Computed values

m-HfO2(-111) with surface chlorine in both bridging (6.9 nm⁻²) and terminal (2.3 nm⁻²) positions, reaction Cl* + RuO4 → RuO4Cl* (bound by one of its O in the place of that Cl), 1.31 nm² of surface per supercell by rev-vdW-DF2//r2SCAN+rVV10 (remark: not checked against measurements; includes the strain of a crowded layer) -> adsorbed-product state energy with respect to the isolated reactants 0.65 eV